With ωB97M-V//ωB97X-D3(BJ), we obtain for gaseous BCl(SMe) (name: chloro(methanethiolato)boron) (remark: not checked against measurements) an adiabatic electron affinity of 1.15 eV.
Calculations on gaseous SnMe2(OiPr) (name: isopropoxodimethyltin) with ωB97M-V//ωB97X-D3(BJ) (remark: not checked against measurements) yield an adiabatic electron affinity of 1.98 eV.
With r2SCAN-D4//ωB97X-D3(BJ), we obtain for gaseous Ta(SH)4 (name: tetrakis(sulfanyl)tantalum) (remark: not checked against measurements; a ground state's spin is unsure) an adiabatic electron affinity of 1.30 eV and an anion vertical detachment energy of 1.64 eV.
Calculations on gaseous Mo(SiMe3)F5 (name: pentafluoro(trimethylsilyl)molybdenum) with r2SCAN-D4//ωB97X-D3(BJ) (remark: not checked against measurements; lacks the spin-orbit correction; the neutral has a lower form) yield an adiabatic electron affinity (the anion is in loosely held pieces) of 3.13 eV.
With B2GP-PLYP-D3(BJ)//ωB97X-D3(BJ), we obtain for gaseous WCp2H2 (name: bis(cyclopentadienyl)dihydridotungsten) (remark: not checked against measurements; the ion is at best metastable) an adiabatic electron affinity of -0.82 eV and an anion vertical detachment energy of 0.63 eV.
Calculations on gaseous Nb(NtBu)H (name: (tert-butylimido)hydridoniobium) with B2GP-PLYP-D3(BJ)//ωB97X-D3(BJ) (remark: not checked against measurements; a ground state's spin is unsure) yield an adiabatic electron affinity of 0.64 eV and an anion vertical detachment energy of 1.00 eV.
With r2SCAN-D4//ωB97X-D3(BJ), we obtain for gaseous Mn(CO)4 (name: tetracarbonylmanganese) (remark: not checked against measurements; the double hybrid and the other functionals disagree; a ground state's spin is unsure) an adiabatic electron affinity of 2.51 eV.
With ωB97M-V//ωB97X-D3(BJ), we obtain for gaseous Si(allyl)Cl2 (name: (allyl)dichlorosilicon) (remark: not checked against measurements) an adiabatic electron affinity (the anion is rearranged) of 2.47 eV.
With ωB97M-V//ωB97X-D3(BJ), we obtain for gaseous ZnCl(PMe3) (name: chloro(trimethylphosphine)zinc) (remark: not checked against measurements) an adiabatic electron affinity (the anion is in loosely held pieces) of 1.70 eV.
With B2GP-PLYP-D3(BJ)//ωB97X-D3(BJ), we obtain for gaseous Si(nPr)F3 (name: trifluoro(propyl)silane) (remark: the ion is at best metastable; a dipole-bound anion wouldn't show in this basis) an adiabatic electron affinity of -0.97 eV.
With ωB97M-V//ωB97X-D3(BJ), we obtain for gaseous Hf(MeCp)2Me(OMe) (name: methoxo(methyl)bis(methylcyclopentadienyl)hafnium) (remark: not checked against measurements; more diffuse functions might bind the anion more; the ion is at best metastable) an adiabatic electron affinity of -0.37 eV and an anion vertical detachment energy of 0.06 eV.
With ωB97M-V//ωB97X-D3(BJ), we obtain for gaseous CF3Br (name: bromotrifluoromethane) (remark: not checked against measurements) an adiabatic electron affinity of 0.79 eV.
With B2GP-PLYP-D3(BJ)//ωB97X-D3(BJ), we obtain for gaseous SiHF2Br (name: bromodifluorosilane) (remark: not checked against measurements) an adiabatic electron affinity of 0.08 eV and an anion vertical detachment energy of 2.48 eV.
Calculations on gaseous SiH(NiPr2) (name: (diisopropylamido)hydridosilicon) with ωB97M-V//ωB97X-D3(BJ) (remark: not checked against measurements; more diffuse functions might bind the anion more) yield an adiabatic electron affinity of 0.00 eV and an anion vertical detachment energy of 0.06 eV.
With r2SCAN-D4//ωB97X-D3(BJ), we obtain for gaseous Bi(NH2)3 (name: triamidobismuth) (remark: not checked against measurements; the ion is at best metastable; a dipole-bound anion wouldn't show in this basis) an adiabatic electron affinity of 0.09 eV.
Calculations on gaseous C6H5Br (name: bromobenzene) with B2GP-PLYP-D3(BJ)//ωB97X-D3(BJ) (remark: not checked against measurements) yield an adiabatic electron affinity of 0.03 eV and an anion vertical detachment energy of 2.23 eV.
With B2GP-PLYP-D3(BJ)//ωB97X-D3(BJ), we obtain for gaseous In(MeCp) (name: (methylcyclopentadienyl)indium) (remark: not checked against measurements; more diffuse functions might bind the anion more; the ion is at best metastable) an adiabatic electron affinity of -0.19 eV and an anion vertical detachment energy of 0.07 eV.
Calculations on gaseous InMe3(NHMe2) (name: (dimethylamine)trimethylindium) with B2GP-PLYP-D3(BJ)//ωB97X-D3(BJ) (remark: not checked against measurements; the ion is at best metastable; a dipole-bound anion wouldn't show in this basis) yield an adiabatic electron affinity (the anion is in loosely held pieces) of -0.40 eV.
Calculations on gaseous Si(NEt2) (name: (diethylamido)silicon) with r2SCAN-D4//ωB97X-D3(BJ) (remark: not checked against measurements; a ground state's spin is unsure; more diffuse functions might bind the anion more) yield an adiabatic electron affinity of 0.30 eV and an anion vertical detachment energy of 0.36 eV.
With CCSD(T)//ωB97X-D3(BJ), we obtain for gaseous Ti(NH2)3 (name: triamidotitanium) (remark: not checked against measurements; a ground state's spin is unsure; more diffuse functions might bind the anion more; the ion is at best metastable) an adiabatic electron affinity of -0.06 eV and an anion vertical detachment energy of 0.27 eV.
With ωB97M-V//ωB97X-D3(BJ), we obtain for gaseous Ru(SiH3)(CO)2 (name: dicarbonyl(silyl)ruthenium) (remark: not checked against measurements) an adiabatic electron affinity of 1.82 eV.
With PBE0-D3(BJ)//ωB97X-D3(BJ), we obtain for gaseous Sn(vinyl)4 (name: tetravinyltin) (remark: not checked against measurements; the ion is at best metastable) an adiabatic electron affinity of -0.27 eV and an anion vertical detachment energy of 0.91 eV.
With PBE0-D3(BJ)//ωB97X-D3(BJ), we obtain for gaseous Ti(OMe)3 (name: trimethoxotitanium) (remark: not checked against measurements; more diffuse functions might bind the anion more) an adiabatic electron affinity of -0.09 eV and an anion vertical detachment energy of 0.00 eV.
With ωB97M-V//ωB97X-D3(BJ), we obtain for gaseous PbH4 (name: lead tetrahydride) (remark: not checked against measurements; the ion is at best metastable) an adiabatic electron affinity of -0.15 eV and an anion vertical detachment energy of 1.34 eV.
Calculations on gaseous SiFCl2Br (name: bromodichlorofluorosilane) with PBE0-D3(BJ)//ωB97X-D3(BJ) (remark: not checked against measurements) yield an adiabatic electron affinity of 0.92 eV and an anion vertical detachment energy of 2.89 eV.
Calculations on gaseous HfI3 (name: hafnium triiodide) with ωB97M-V//ωB97X-D3(BJ) (remark: not checked against measurements; a ground state's spin is unsure; spin-contaminated) yield an adiabatic electron affinity of 1.52 eV.
With B2GP-PLYP-D3(BJ)//ωB97X-D3(BJ), we obtain for gaseous Al(O2CH)3 (name: tris(formato)aluminium) (remark: not checked against measurements; the ion is at best metastable) an adiabatic electron affinity (the anion is rearranged) of -0.03 eV and an anion vertical detachment energy (the anion is rearranged) of 2.47 eV.
With PBE0-D3(BJ)//ωB97X-D3(BJ), we obtain for gaseous SiH2(CF3) (name: dihydrido(trifluoromethyl)silicon) (remark: this method's mean absolute error is over its lab check's limit) an adiabatic electron affinity of 2.10 eV.
Calculations on gaseous Ni(O2CH) (name: (formato)nickel) with PBE0-D3(BJ)//ωB97X-D3(BJ) (remark: not checked against measurements; a ground state's spin is unsure) yield an adiabatic electron affinity of 0.95 eV and an anion vertical detachment energy of 1.39 eV.
With CCSD(T)//ωB97X-D3(BJ), we obtain for gaseous Nb(NH2)3 (name: triamidoniobium) (remark: not checked against measurements; a ground state's spin is unsure) an adiabatic electron affinity of 0.22 eV and an anion vertical detachment energy of 0.79 eV.
Calculations on gaseous GaMe3(AsH3) (name: (arsine)trimethylgallium) with r2SCAN-D4//ωB97X-D3(BJ) (remark: not checked against measurements; the ion is at best metastable; a dipole-bound anion wouldn't show in this basis) yield an adiabatic electron affinity of 0.20 eV.
Calculations on gaseous TeOF (name: fluorooxotellurium) with PBE0-D3(BJ)//ωB97X-D3(BJ) (remark: this method's mean absolute error is over its lab check's limit) yield an adiabatic electron affinity of 1.88 eV.